First-principles data

Formula, Symmetry, System, Functional, Remark, Result, experimental value
SrBaAl2, Amm2, -, HSE06, -, volume 36.6 A^3/atom, -
W₃Ta, Cmcm, -, MACE-MPA-0 (machine-learned potential), -, bulk modulus K 340 GPa, -
Zn₂PdRu, Fm-3m, -, HSE06, -, volume 13.7 A^3/atom, -
BiSrAsO₆, P312, +2.4% biaxial strain in the (0001) plane, HSE06, -, calculated minimum direct band gap 3.025 eV; elastic strain energy 14.95 meV per atom; ⟨σ_∥⟩ (tension positive) 6.908 GPa, -
CoMo, Pm-3m, -, HSE12s, not the ground state, volume 13.6 A^3/atom, -
Al₃NiNb₂, P6₃/mmc, -, PET-OMat-S (machine-learned potential), -, elastic stiffness constant C44 106.6 GPa; Poisson's ratio from the Hill-averaged bulk and shear moduli 0.213; longitudinal wave speed c_L in a polycrystal 7.012 km/s; isotropic aggregate V_S 4.233 km/s; θ_D^el 564.9 K, -
GaRb₃P₂O₈, C2/m, -, HSE06, -, calculated band gap 6.21 eV, -
pyrochlore V₂Lu₂O₇, Fd-3m, at 6 GPa, MACE-MPA-0 (machine-learned potential), -, minimum optical phonon frequency ω_min at the Γ point (imaginary modes negative) 61.96 cm-1, -
AuPdTi₆, Pm-3, -, EAM (force field), -, VRH shear modulus G 17.45 GPa; VRH-averaged elastic modulus E 49.71 GPa; elastic stiffness constant C11 205.1 GPa; elastic stiffness constant C12 62.32 GPa; elastic stiffness constant C44 2.85 GPa; Poisson's ratio from the Hill-averaged bulk and shear moduli 0.425, -
Co3Ge, Pm-3m, -, PBEsol, -, density of electronic states g(E) within roughly 0.2 eV on either side of the Fermi level 1.682 states/eV per atom; mean carrier speed at the Fermi energy 1.445 10⁵ m/s; spin polarization near E_F -53.46 %; largest on-site spin moment 0.921 Bohr magnetons, -
Al₂GaP₂Sb, I-4m2, -, PBEsol, -, CBM effective mass 0.36 m_0, -
W₂B, I4/mcm, -1.5% biaxial strain in the (110) plane, r2SCAN, -, strain along the (110) plane normal 1.168 %, -
ordered Mg₀.₆Zn₀.₄Se₀.₄Te₀.₆, Imm2, on the lattice of Cd3Zn2Se2Te3, SevenNet-0 (machine-learned potential), -, minimum optical phonon frequency ω_min at the Γ point (imaginary modes negative) 38.42 cm-1, -
SnCdTeO₆, P312, -, r2SCAN, -, volume 12.9 A^3/atom, -
InMg₇, Fm-3m, -, r2SCAN, without LO-TO splitting, highest Γ-point phonon frequency 265 cm-1, -
Zn₂SiO₄, I-42m, -, HSE06, -, calculated band gap 4.59 eV, "Zn2SiO4 (willemite, R-3): band gap 5.4 eV"
CaMgRa₂Se₄, P2/m, -, r2SCAN+D3(BJ), without LO-TO splitting, highest Γ-point phonon frequency 218 cm-1, -
RuCr₄, I4/m, +1% biaxial strain in the (001) plane, r2SCAN, -, density of electronic states g(E) within roughly 0.2 eV on either side of the Fermi level 1.088 states/eV per atom; elastic strain energy 3.908 meV per atom; ⟨σ_∥⟩ (tension positive) 5.119 GPa, -
Ca2Zn4B4ON, Cmmm, -, PBEsol, -, volume 11.9 A^3/atom, -
GaScRb₂Br₆, R-3, -, WC, -, volume 33.4 A^3/atom, -
Zr₂CaTeO₈, Cmmm, +3% biaxial strain in the (001) plane, PBEsol, -, volume 13.3 A^3/atom, -
cubic BN, -, -, PET-OMat-S (machine-learned potential), -, "lattice thermal conductivity at 300 K, averaged over x, y and z 709.7 W/mK; average κ_L at 300 K (isotopically pure) 1459 W/mK", "thermal conductivity 6 W/(cm K) (cubic, 300 K)"
Ga₄GeSb₂Te, I-42m, -, HISS+SOC, -, bulk modulus K 58 GPa, -
ordered In₀.₈Al₀.₂As, I-4m2, on the lattice of In4AlP5, LDA, -, calculated minimum direct band gap 0.397 eV, -